formula, space group, functional, result
monoclinic Mg5LaSb9Se9S11, Cm, "r2SCAN with the gap of HSE06, with independent particles", max. principal RI (λ = 1310 nm) 2.97
orthorhombic LaAsS, Pnma, r2SCANh, volume per atom 24.2 Å^3/atom